chlorine-doped cubic ZnS (space group F-43m), 6.25% S-site substitution, 1.6×10²¹ cm⁻³, neutral dopants in a periodic supercell, undoped r2SCAN lattice parameters, without SOC by DFT (r2SCAN) (remark: the same calculation in HSE06 missed its lab check) → Burstein–Moss shift of the undoped host at the same electron concentration in the rigid-band approximation 1.323 eV, m*_opt (undoped host, rigid bands, same electron concentration) 0.505 mₑ, ħω_p (unscreened, undoped host in the RBA, equal electron density) 2.09 eV